DFT results

Formula & Space group & System & Method & Remark & Result \\
\hline
non-crystalline SiO$_{2}$ of normal mass density from a bond-switching simulation & - & one N2 molecule, diffusion bottleneck of a single cell, in an Si7O7 ring, centered 2.38 Å from the closest atom of the guest-free glass, closest contact d(N–O) = 2.55 Å & r²SCAN+rVV10 & the glass is a bond-switching model & jump length across the barrier 6.5 angstrom; largest shift in position of a glass atom from before to after the hop 0.2 angstrom; hopping barrier for that one jump from its shallower minimum, using coarser settings 0.55 eV; diffusion barrier of that individual hop from its more stable site, with coarser settings 0.84 eV \\
first transition state in the aqueous oxidation of the Si-Si bond of SiH(OH)-SiH2 in the ring SiH(OH)(SiH2)4 (a cluster model of amorphous silicon) by peracetic acid & - & 3 further explicit waters, etchant at 1 mol/L, multistep oxidation; at this point: Si-O forms & B3LYP-D4/C-PCM & - & Si(central)–Si(leaving) bond length 2.349 angstrom; abs(ν$_{imag}$) 51 cm-1; internuclear distance of the nascent Si–O bond 2.185 angstrom; bond angle between the attacking and departing groups 81 degrees \\
CO$_{2}$(ads) → CO(ads) + O(ads) on the Ni(111) surface & - & - & r²SCAN+rVV10//rev-vdW-DF2 & not checked against measurements & ΔE$_{rxn}$ (species adsorbed separately) -1.22 eV \\
SiO2 on Si0.75Ge0.25(001) strained to Si & - & Si dangling bond (backed by two Si and one Ge, a model of the Pb1 centre) near the interface, 1.0 Å into the Si0.75Ge0.25 from interface 1, total charge 0, reaction: Si-H + H2O → Si-OH + H2 & r²SCAN + transition-state theory with a kT/h prefactor & one path at one site in one model; not checked against measurements & order of magnitude, log10(k/s⁻¹), of the forward rate with zero-point vibrational energy correction at 125 °C -11.5; order of magnitude, log10(k/s⁻¹), of the forward rate with zero-point vibrational energy correction at 400 °C -1.3 \\
gas-phase dissociation StBu → tBu + S & - & parent molecule: tert-butanethiyl radical & ωB97M-V//ωB97X-D3(BJ) & not checked against measurements & bond strength (BDE, 0 K) 2.98 eV \\
BF3 adsorbed on Si(111), with one CH3 on each top Si atom & - & coverage 0.87 per nm², intact & r²SCAN+rVV10 & at best metastable, as a reacted form is lower in r2SCAN+rVV10 & net QTAIM charge of the adsorbate -0.03 e; adsorption-induced vacuum level shift 0.08 eV \\
hexagonal Na & P6$_{3}$/mmc, hexagonal & DFT-r2SCAN optimised crystal structure & HSE06 + Boltzmann transport with a constant mean free path & the same calculation in r2SCAN missed its lab check & ordinary R$_{H}$ (B ∥ a, B → 0, 295 K) -2.35 ×10⁻¹⁰ m³/C; ordinary part of the weak-field Hall coefficient at 295 K for H//c (R$_{H}$ < 0 if electron-like) -2.35 ×10⁻¹⁰ m³/C; ordinary Hall coefficient R$_{0}$ in the weak-field limit at 295 K, averaged over directions (negative for electron-like carriers) -2.35 ×10⁻¹⁰ m³/C \\
one Cd atom on free-standing monolayer 1H-WSe2 with two Se vacancies, one in each face and as close as they can be & - & where it lands & r²SCAN+rVV10 & - & Bader charge of Cd 0.04 e; Hirshfeld magnetic moment of Cd 0.00 Bohr magnetons; total magnetisation 0 Bohr magnetons; minimum Cd–Se separation 3.80 angstrom; minimum Cd–W separation 4.12 angstrom \\
CdF$_{2}$(111) surface & - & reaction Cd* + 2 F* + 2 CH4(g) → Cd vacancy + Cd(CH3)2(g) + 2 HF(g) at a top Cd atom (originally bonded to 7 F), lateral cell area of 1.50 nm² & ωB97M-V//r²SCAN+rVV10 & r2SCAN+rVV10 missed its lab check on which materials etch & energy of the overall reaction per atom removed 6.10 eV \\
wurtzite ZnO & P63mc & vacancy of Zn, charge 0, spin 1, about Cs symmetry, nucleus: O with 4 Zn at 1.96 to 1.98 Å, 3.02 Å from the atom with the most spin, mean of 2 alike & HSE & - & principal component of A(¹⁷O) with the smallest absolute value 0.84 MHz; ¹⁷O HFC principal value A$_{ii}$ (second largest in magnitude) 0.91 MHz; ¹⁷O principal hyperfine coupling constant (largest in magnitude) -7.10 MHz; A$_{iso}$^core(¹⁷O) 2.19 MHz \\
3-atom ruthenium nucleus on the clean TaC(100) surface & - & lowest-lying isomer found, unreacted with the support & GGA-PBEsol & the same calculation in r2SCAN+rVV10 missed its lab check & average adatom–adatom binding energy per atom of the cluster, isolated-adatom reference (positive = attractive) 0.69 eV; adatom detachment energy (one atom, final state an isolated adatom) 1.07 eV; E/atom above the bulk metal 1.42 eV; mean adsorption energy per atom relative to free atoms (positive = exothermic) 6.35 eV \\
hydroxylated (0001) surface of hexagonal La$_{2}$O$_{3}$ with 10.0 OH groups per nm² & - & O atom (in CH3O3S; bonded to S, and to La of the surface; accepting an H bond from O) of the adsorbed product of the step OH* + MeSO3H → O3SMe* + H2O, surface concentration Γ = 0.83 nm⁻² & HSE06 ΔSCF on r²SCAN+rVV10 geometries & not checked against measurements; one of several forms of this termination; the surface is metastable, as it has a lower form; the product may have lower forms; a little less sure, as it converged slowly & O 1s XPS chemical shift from O bound to S in gas-phase methanesulfonic acid (MSA) -2.27 eV \\